kyawthuite (BiSbO4) in #15 | revPBE+D3 (remark: of the electrons alone, at long wavelengths) | optical index n: 2.37 | birefringence: 0.117
Cs2Hg3I8 in #8 | optB88-vdW | enthalpy of formation: -0.70 eV/atom